{"formula": "N solute at the Cu Σ5(210)[001] STGB (fcc)", "case": "interstitial segregant, 1.17 atoms/nm² of boundary", "xc": "DFT-r2SCAN", "d_min(N-Cu) [angstrom]": 1.94, "Bader charge on the nitrogen solute [e]": -1.24, "grain boundary expansion relative to the clean boundary, measured along the boundary normal [angstrom]": 0.08}